Computed values

With M06-2X, we obtain for K2MgP2Rb2 [R-3m, rhombohedral] (at the lattice parameters of Rb2K2CdP2) a theoretical minimum direct band gap of 2.805 eV.
Calculations on AgAlGa4Se8 [P-42m, tetragonal] (at the lattice parameters of AgIn4AlSe8) with DFT-PBEsol yield an elastic stiffness c33 of 27.73 GPa, an elastic stiffness c44 of 19.77 GPa, a Poisson's ratio (Voigt–Reuss–Hill average) of 0.157, a speed of sound (longitudinal, polycrystalline) of 3.088 km/s, a shear sound speed (polycrystalline) of 1.970 km/s and an elastic Debye temperature θD of 214.0 K.
Calculations on SnTi6Zn [P4/mmm, tetragonal] (-1.5% equibiaxial strain in (001)) with DFT-PBEsol yield a volume per atom of 16.2 Å³ per atom.
With BEEF-vdW, we obtain for Co2SnZr2 [P4/mbm, tetragonal] (-1.5% axial strain in the [001] direction) a D(E) averaged from about 0.2 eV below to about 0.2 eV above EF of 0.774 states/eV per atom, an E_strain of 1.286 meV per atom and a σ_uniaxial (tensile > 0) of -1.802 GPa.
Calculations on Co2Cu3Ni6Ru4 [C2/m, monoclinic] with N12 yield a net magnetic moment μ of 0.12 Bohr magnetons per atom.
Calculations on Ga3BNAs3 [Cm] with optB88-vdW yield a D(E) averaged from about 0.2 eV below to about 0.2 eV above EF of 0.078 states/eV per atom.
With HISS, we obtain for Ni3CuAl2 [P3m1] (+2.4% biaxial strain in the (11-20) plane, other dimensions held) a theoretical bandgap energy of 0.00 eV.
Calculations on Al3FeMn2 [P4/mmm, tetragonal] (-1% equibiaxial strain in (001)) with DFT-PBEsol (remark: doubtful) yield an E_strain of 2.023 meV per atom.